Simulation summary

GaAlSb2 (space group R3m) by r2SCAN+rVV10 → K0 57 GPa
YPS (space group Pnma) by r2SCAN+rVV10 → K0 89 GPa
Cu2ZnSiTeSe3 (space group Cm), point defect Cr_Cu by the study of a defect in HSE06 (with r2SCAN's lattice and size correction) → HSE06 donor charge transition level below the conduction band minimum 0.93 eV, min(ET − EV, EC − ET) for the deepest defect level in HSE06 0.47 eV
InGa2AlO6 (space group C2/c) by r²SCAN → ΔEf -2.3 eV/atom
CuCrF6 (space group R-3) by r2SCAN+U → ΔEf -2.4 eV/atom
SrZr(BO3)2 (space group R-3) by r2SCAN0 → volume 12 Å^3/atom
Ba3GeCl2 (space group C2/m) by HSE → calculated min. direct gap 0.54 eV
Nb3Si2 (space group P4/mbm) by r2SCAN, at 300 K with vibrations → equilibrium volume at 300 K (r2SCAN + phonons) 15.99 Å^3/atom
AuSn2P (space group R-3m) by r²SCAN → net magnetization 0.0 μB per atom
Fe3Al2Si4 (space group Cmcm) by r²SCAN → modulus of rigidity (G) 125 GPa, modulus of elasticity 308 GPa
RbAuS3 (space group C2/c) by r2SCAN+rVV10 → volume 27 Å^3/atom
Cs2ZrO3 (space group Cmcm), (110) surface by r²SCAN → ionization potential 3.3 eV
stishovite (SiO2) by r²SCAN → net magnetization 0.0 μB per atom
SrMg8Al4 (space group I4/mmm), (110) surface by r²SCAN → specific surface energy 0.9 J/m2
YTc4P2 (space group Cmmm) by r²SCAN → calculated density 8.30 g cm⁻³, energy relative to the most stable decomposition products -40 meV atom⁻¹, cohesive energy 5.92 eV/atom, density of states at the Fermi level 0.37 per eV per atom
PaMnGe (space group C2/m) by r²SCAN → calculated bandgap energy 0.0 eV
HfPd5 (space group C2/m) by r2SCAN+rVV10 → modulus of rigidity (G) 64 GPa, modulus of elasticity 172 GPa
SbAsSe3 (space group P21/c) by QSGW with the vertex → vertex-corrected QSGW band gap 1.98 eV, Eg^dir (QSGW + vertex) 2.16 eV
Sc2CS (space group R-3m) by r²SCAN → modulus of rigidity (G) 98 GPa, modulus of elasticity 236 GPa
Sb4Te2Se (space group R-3m) by r2SCAN+rVV10 → modulus of rigidity (G) 20 GPa, modulus of elasticity 51 GPa
ThZn12 (space group I4/mmm), (112) surface by r²SCAN → specific surface energy 1.1 J/m2
Sc4AsTe3 (space group Cmmm) by r2SCAN+rVV10 → elongation of the equilibrium crystal shape 1.07, particle flatness (Wulff model) 1.02, percentage of total facet area from the dominant form in the equilibrium morphology 68 %, Wulff-averaged surface energy 0.605 J/m2, energy of formation for a particle 5 nanometres in size -1.282 eV/atom
Zr6C5O (space group C2/m), (131) surface by PET-MAD, on structures that it relaxed and DFT didn't (remark: on (131), O next to Zr, H to C and Zr) → dissociation barrier of adsorbed H2O (MLIP, on MLIP-relaxed structures) 0.21 eV, H2O dissociation TS energy from a machine-learning potential on structures it optimized -0.60 eV
Ti5Re4Zn (space group R-3m) by r²SCAN → calculated density 11.61 g cm⁻³, energy relative to the most stable decomposition products 41 meV atom⁻¹, cohesive energy 5.92 eV/atom, density of states at the Fermi level 0.82 per eV per atom